Computed values

Task: estimate the MACE-MPA-0 (machine-learned potential) result for indium aluminum oxide (InAlO₃) [#160] (-3% (112̄0) biaxial strain, out-of-plane dimension fixed).
Answer: ΔE vs. the undeformed cell 27.69 meV per atom and average in-plane stress (tensile positive) -14.09 GPa

Q: What does PBE give for potassium lanthanum palladium oxide (KLaPdO₃) [#12] (-0.8% (010) biaxial strain)?
A: The ΔE vs. the undeformed cell is 1.108 meV per atom and the average in-plane stress (tensile positive) is -1.177 GPa.

Task: estimate the rev-vdW-DF2 result for BiGeSb₃Te₇ [#156] (+2% (0001) biaxial strain).
Answer: ΔE vs. the undeformed cell 5.210 meV per atom and average in-plane stress (tensile positive) 1.283 GPa

Task: estimate the PET-OMat-S+D3(BJ) (machine-learned potential) result for a two-dimensional crystal of BiS₃Sb₃Te₃ (strained +1.5% along both in-plane axes).
Answer: ΔE vs. the undeformed cell 2.838 meV per atom and mean normal membrane stress (tension positive) 1.008 N/m